compound  space group  case  theory  remark  result
CH3C(CH3)O adsorbed on the Pt (111) facet  -  -  rev-vdW-DF2  this method missed its lab check on binding energies  harmonic free energy of adsorption at 10 Pa (200 °C) 0.58 eV; harmonic free energy of adsorption at 10 Pa (300 °C) 0.83 eV; harmonic free energy of adsorption at 10 Pa (400 °C) 1.08 eV
α-AlF3(01-12) (CN = 5 site)  -  reaction Al* + 3 F* + 3 CF3COOH(g) → Al vacancy + Al(CF3COO)3(g) + 3 HF(g) at a top Al atom (originally bonded to 5 F), surface area of 1.92 nm² per cell  RPBE//r²SCAN+rVV10  r2SCAN+rVV10 missed its lab check on which materials etch  overall reaction energy per atom removed 3.71 eV
reaction Ni(tmeda)Cl2* → NiCl2* + tmeda* on Al-terminated NiAl(100)  -  tmeda: tetramethylethylenediamine  harmonic transition-state theory on RPBE//rev-vdW-DF2  may be bound too weakly, as this method favours another spin; the barrier may be far too high, as the path may not begin at the reactant's lowest pose; it probably has a faster way to split; only an estimate, as no saddle converged  log10 of the forward rate constant in s⁻¹ (200 °C) 9.1; log10 of the forward rate constant in s⁻¹ (300 °C) 10.1; log10 of the forward rate constant in s⁻¹ (400 °C) 10.8; log10 of the backward rate constant in s⁻¹ (300 °C, per site at unit coverages) 9.8; log10 of the reaction probability per collision from the gas (300 °C) 0.0
aqueous YF2(H2O)-OY(OH)2(H2O) + H2O2 reaction (Y–O cleaved, etchant O–O bond preserved, Y2O3 cluster model)  -  explicit solvation by 3 further H2O, 1 mol dm⁻³ etchant, mechanism in which the metal first coordinates the new ligand  LC-ωPBE-D3(BJ)/SMD//B3LYP-D4  this method missed its lab check; includes the metal's uptake of water; the metal may hold too few waters; forms with a further bridge, which can be much lower, were left out  Gibbs energy of the product complex relative to the separated reactants (25 °C) -67.2 kJ/mol
MgZn3Se4  P-43m  P on Mg's site, an ordered alloy, with the pure elements as reservoirs  rev-vdW-DF2 with HSE06 band edges  not checked against measurements  formation energy with Fermi level in mid gap 4.06 eV; most stable charge with Fermi level in mid gap 1 e
amorphous InGaZnO_x (In/Ga/Zn molar ratio 1/3/2)  -  Ga atom (bonded to 4 O; 3.22 Å from the defect) at interstitial H (charge +1; as a hydroxyl; nearest metals Zn at 2.3 Å, In at 2.6 Å, Ga at 2.8 Å, Zn at 2.9 Å and Ga at 2.9 Å)  LAK on r²SCAN geometries  such values missed their lab check; a learned potential made the glass; includes a lasting rearrangement of the glass  quadrupole coupling C_Q of ⁷¹Ga 21.3 MHz
an adlayer of CO on Ir(100)  -  1.19 nm² cell  rev-vdW-DF2  -  mean adsorption energy per adsorbate (negative if bound) (13.4 per nm²) -1.94 eV
Al on Ga's site with added F near the interface of amorphous HfO2 on amorphous InGaZnO4  -  2.9 Å into the amorphous InGaZnO4 from interface 1  hybrid DFT (HSE06)  one site in one model; its depth differs with its charge  net spin moment (charge state -1) 0.00 μB
a-InZnO (In:Zn = 1:3)  -  O atom (neighbours Zn at 1.88 Å (which has 4 O), Zn at 1.94 Å (4 O), Zn at 1.97 Å (4 O), Zn at 1.99 Å (4 O)), no defects, quench #6  r²SCAN ΔSCF  not checked against measurements; a learned potential made the glass  core-level O 1s binding-energy shift (relative to its element's mean in the defect-free film) 0.39 eV
adsorbate-free Y2O3(111) in the bixbyite structure  -  surface Y atom (bonded to 5 O, and to O of the adsorbate; 0.8 Å below the adsorbate-free surface's top heavy atom) beside reacted acetylacetone (enol) (split into C5H7O2 (on Y) and H (on O)), surface coverage 0.52 nm⁻²  r²SCAN on r²SCAN+rVV10 geometries  other products may be lower  Bader charge of Y (ground state) 2.22 e; Bader charge of Y (with the core hole, counting its charge) 2.54 e
N on O's site near the interface of amorphous HfO2 on amorphous In3GaZn2O8  -  6.4 Å into the amorphous In3GaZn2O8 from interface 1, at a site bonded to 1 Ga + 2 In + 1 Zn  TASK  one site in one model; a metastable level in HSE06; the glass itself may hold the carrier; includes a wider rearrangement of the stack; the same calculation in HSE06 missed its lab check  transition level above valence band of amorphous In3GaZn2O8 (+3/+2) 0.58 eV; transition level above valence band of amorphous In3GaZn2O8 (+2/+1) 1.44 eV; transition level above valence band of amorphous In3GaZn2O8 (+2/0) 0.74 eV; transition level above valence band of amorphous In3GaZn2O8 (+1/0) 0.04 eV
clean tantalum (110) surface  -  ordered monolayer of the carboxylic acid C9H18O2 (R-COOH → RCOO* + ½ H2, R = octyl), areal density 5.21 nm⁻², 2-molecule supercell  BEEF-vdW on rev-vdW-DF2 geometries  this kind of calculation missed its lab check; such changes were mostly too negative; a carboxylate has bent over, and binds through its carbon too  change in work function on coating -1.19 eV
amorphous In-Ga-Zn oxide (In:Ga:Zn = 2:1:3)  -  Zn atom (bonded to 4 O at 1.93 to 2.27 Å), defect-free, quenched sample 6  HSE06 on r²SCAN geometries  such values missed their lab check; a learned potential made the glass  quadrupole coupling C_Q of ⁶⁷Zn 27.0 MHz
lone Au adatom on stepped Hf(0001) at the B step (triangular microfacet)  -  -  transition-state theory on PBEsol  the same calculation in r2SCAN+rVV10 missed its lab check on barriers  rate per path of hopping along the step's foot (25 °C) 6.4e+06 s⁻¹; rate per path of hopping along the step's foot (100 °C) 6.9e+07 s⁻¹; rate per path of hopping along the step's foot (250 °C) 1e+09 s⁻¹; rate per path of hopping along the step's foot (400 °C) 4.6e+09 s⁻¹
protonolysis reaction Hf(OH)F3(g) + H2O(g) → Hf(OH)2F2(g) + HF(g)  -  -  ωB97X-D3(BJ)  -  Hf-O distance (new bond in the first product) 1.92 Å; Hf-O Mayer bond order (new bond in the first product) 1.02; Hirshfeld charge on the Hf in the first product 0.96 e; H-F distance (new bond in the second product) 0.93 Å; H-F Mayer bond order (new bond in the second product) 0.97
α-cristobalite SiO2(101) with 4.9 Q3 silanols (single Si-OH) per nm²  -  reaction O-WF5* + AlMe3 → O-WMeF4* + AlMe2F (ligand swap with a co-reactant; following O-H* + WF6 → O-WF5* + HF; the grafted W is bonded to one O of the surface), A = 1.63 nm² per surface cell  transition-state theory on r²SCAN+rVV10  not checked against measurements; a higher saddle may lie on the way; a lower path may exist  log10 of the rate of crossing the barrier in s⁻¹ (from the gas at 1 Torr, per free site, 200 °C) 0.8; log10 of the rate of crossing the barrier in s⁻¹ (from the gas at 1 Torr, per free site, 300 °C) 0.4; log10 of the rate of crossing the barrier in s⁻¹ (from the gas at 1 Torr, per free site, 400 °C) 0.2; log10 of the rate constant of crossing the barrier in s⁻¹ (from the adsorbed state, 100 °C) 0.9; log10 of the rate constant of crossing the barrier in s⁻¹ (from the adsorbed state, 200 °C) 3.2; log10 of the rate constant of crossing the barrier in s⁻¹ (from the adsorbed state, 300 °C) 4.6
low-density a-InGaZnO4 model with ρ = 4.75 g·cm⁻³  -  O atom (neighbours Ga at 1.86 Å (which has 4 O), In at 2.11 Å (5 O), In at 2.14 Å (4 O)), pristine, quenched model 7, 1 eV broadening, energies calibrated against the measured ZnO peak  r²SCAN with a full core hole  not checked against measurements; a learned potential made the glass  peak cross-section of the O K-edge absorption (1st of 2 peaks) 0.92 Mb; peak cross-section of the O K-edge absorption (2nd of 2 peaks) 0.93 Mb
amorphous InGaZnO_x (In/Ga/Zn molar ratio 5/1/6)  -  O atom (bonded to 2 In and 2 Zn; 3.10 Å from the defect) at an O vacancy holding one H (charge +1; as H on metal; the missing O was bonded to 2 In and 2 Zn; nearest metals Zn at 2.0 Å, In at 2.1 Å, In at 2.1 Å, Ga at 3.7 Å and Ga at 3.7 Å)  DFT (r2SCAN)  not checked against measurements; a learned potential made the glass; includes a lasting rearrangement of the glass; without the cell's charged background, about 0.2 eV higher per unit of positive charge; with the core hole its sign may differ  initial-state O 1s binding-energy shift (relative to its element's mean in the defect-free film) 0.10 eV; initial-state O 1s binding-energy shift (relative to the same atom without the defect) 0.07 eV
Ni3Al  Pm-3m  randomly placed Al vacancies, 12.0 per 100 lattice sites, or 48% of the Al sites, begun with parallel moments  DFT (PBEsol)  the lattice partly rebuilt itself on relaxing; a cell changed shape, which a film might not allow  root-mean-square displacement of the atoms from their lattice sites 1.15 Å; largest principal strain against the perfect crystal at equal volume (in any cell, uncertain by up to 2 points) 17.5 %
gas-phase reaction AlMeCl2 + HF → AlFCl2 + CH4  -  -  ωB97M-V//PBE0-D3(BJ)  not checked against measurements; the reactants first form a complex; the barrier from the reactants' complex may be much higher  Gibbs energy of activation at 298 K and 1 bar (one step, from separated reactants) 28 kJ/mol
a single Nb adatom at a close-packed step of fcc Co(100)  -  -  transition-state theory on RPBE  the same calculation in r2SCAN+rVV10 missed its lab check on barriers; the adatom is metastable, as it's lower once it enters or rearranges the surface  rate per path of descending the step by a hop (25 °C) 5e-08 s⁻¹; rate per path of descending the step by a hop (100 °C) 0.00043 s⁻¹; rate per path of descending the step by a hop (250 °C) 13 s⁻¹; rate per path of descending the step by a hop (400 °C) 4100 s⁻¹
ZB InP  -  phosphorus-on-indium antisite defect (P_{In}), charge +1, spin 1/2, about C3v symmetry, nucleus: P with 3 In at 2.56 to 2.57 Å and 1 P at 2.61 Å, with the most spin  hybrid DFT (HSE06)  its structure isn't quite that of the measured centre; the isotropic part lacks core polarization  principal ³¹P hyperfine value (smallest in size) 658 MHz; principal ³¹P hyperfine value (middle in size) 658 MHz; principal ³¹P hyperfine value (largest in size) 984 MHz
gaseous Nb(tBu)Cl3  -  name: (tert-butyl)trichloroniobium  ωB97M-V//ωB97X-D3(BJ)  not checked against measurements  adiabatic electron affinity (the anion is rearranged) 2.05 eV
reaction Mo(PhMe)2* → Mo(cyclo[C(CH2)CHCHCHCHCH])(PhMe)* + H* on Mo(110) precovered with 9.1 O per nm²  -  in-plane cell area 1.75 nm²  RPBE//rev-vdW-DF2  includes a transfer of charge that depends on the cell, and is probably overstated; the barrier may be too high, as the path starts above the reactants' lowest state; the layer rearranges into a higher form than its reference, and a lower one may exist  activation barrier from the adsorbed reactant 2.49 eV